Simulation summary

r2SCAN predicts that PtTe5 (platinum telluride) in P21/m, No. 11 (wavelength: 633, thickness: 10) has a b* color value (+ yellow, − blue) of 0.0, a C* value in CIELAB colour space of 1, a total solar absorptance of a smooth, flat surface of 38 %, a light transmittance τv of a layer of thickness 10 nm under daylight illumination of 23 %, a photon-energy span of the hyperbolic band of 0.00 eV and an absolute reflectance anisotropy between polarizations at 633 nm of 29 points.

PBEsol gives the K-Ag-Au compound K2AgAu2 in Immm, No. 71 (wavelength: 633, thickness: 10) a b* color value (+ yellow, − blue) of -1, a C* value in CIELAB colour space of 7, a total solar absorptance of a smooth, flat surface of 48 %, a light transmittance τv of a layer of thickness 10 nm under daylight illumination of 52 %, a photon-energy span of the hyperbolic band of 1.51 eV and an absolute reflectance anisotropy between polarizations at 633 nm of 61 points.